1. Pb$_5$C$_3$Ge$_2$ in P3m1, P = 3 GPa: r2SCAN density of states within about 0.2 eV of the Fermi level 0.206 states/eV per atom